Calculated properties

C10H15N5O2 (P-1) | r²SCAN+rVV10 | electrons per atom (filled shells, C 2p): 2.7 | band centre from the valence band top (filled shells, C 2p): -5.24 eV | electrons per atom (filled shells, H 1s): 0.7 | band centre from the valence band top (filled shells, H 1s): -5.37 eV | electrons per atom (filled shells, O 2p): 4.5 | band centre from the valence band top (filled shells, O 2p): -3.99 eV
Ca3AgGa3Ge2 (P-62m) | r²SCAN | electrons per atom (filled shells, Ag 4d): 9.7 | band centre from the Fermi level (filled shells, Ag 4d): -5.40 eV | electrons per atom (filled shells, Ga 4s): 1.3 | band centre from the Fermi level (filled shells, Ga 4s): -6.21 eV | electrons per atom (filled shells, Ga 4p): 2.5 | band centre from the Fermi level (filled shells, Ga 4p): -2.97 eV
KAgZnSe2 (Cmme) | r²SCAN+rVV10 | electrons per atom (filled shells, K 3p): 6.0 | band centre from the valence band top (filled shells, K 3p): -14.31 eV | electrons per atom (filled shells, Ag 4d): 9.8 | band centre from the valence band top (filled shells, Ag 4d): -3.87 eV | electrons per atom (filled shells, Zn 3d): 10 | band centre from the valence band top (filled shells, Zn 3d): -6.81 eV
Ba4PtIn (P21/m) | r²SCAN | electrons per atom (filled shells, In 5p): 3.3 | band centre from the Fermi level (filled shells, In 5p): -0.78 eV
LaRh2GaP (P4/nmm) | r²SCAN | electrons per atom (filled shells, Ga 4s): 1.1 | band centre from the Fermi level (filled shells, Ga 4s): -6.69 eV | electrons per atom (filled shells, Ga 4p): 2.0 | band centre from the Fermi level (filled shells, Ga 4p): -3.19 eV | electrons per atom (filled shells, P 3p): 3.5 | band centre from the Fermi level (filled shells, P 3p): -4.75 eV
LiCo2TeO6 (P1) | r²SCAN+U | electrons per atom (filled shells, O 2p): 5.1 | band centre from the valence band top (filled shells, O 2p): -3.31 eV
V3W3Sn2 (R32) | r²SCAN | electrons per atom (filled shells, Sn 5p): 3.0 | band centre from the Fermi level (filled shells, Sn 5p): -4.13 eV
La4RuRh (P21/c) | r²SCAN | electrons per atom (filled shells, La 5d): 2.0 | band centre from the Fermi level (filled shells, La 5d): -1.84 eV | electrons per atom (filled shells, La 4f): 0.2 | band centre from the Fermi level (filled shells, La 4f): -2.00 eV | electrons per atom (filled shells, Ru 4d): 7.4 | band centre from the Fermi level (filled shells, Ru 4d): -2.14 eV
KZnInBr4 (P21/m) | r²SCAN+rVV10 | electrons per atom (filled shells, In 5p): 0.8 | electrons per atom (filled shells, Br 4p): 5.6 | band centre from the valence band top (filled shells, Br 4p): -2.01 eV
C10H7O5W (P-1) | r²SCAN+rVV10 | electrons per atom (filled shells, W 5d): 4.8 | band centre from the valence band top (filled shells, W 5d): -2.40 eV | electrons per atom (filled shells, H 1s): 0.7 | band centre from the valence band top (filled shells, H 1s): -6.29 eV | electrons per atom (filled shells, C 2p): 2.5 | band centre from the valence band top (filled shells, C 2p): -5.57 eV
KLiReF6 (P-31c) | r²SCAN | electrons per atom (filled shells, K 3p): 6.0 | band centre from the valence band top (filled shells, K 3p): -12.33 eV | electrons per atom (filled shells, Re 5d): 4.3 | band centre from the valence band top (filled shells, Re 5d): -3.45 eV | electrons per atom (filled shells, F 2p): 5.6 | band centre from the valence band top (filled shells, F 2p): -5.11 eV
Au6Zn8In (R-3) | r²SCAN | electrons per atom (filled shells, In 5p): 2.9 | band centre from the Fermi level (filled shells, In 5p): -3.83 eV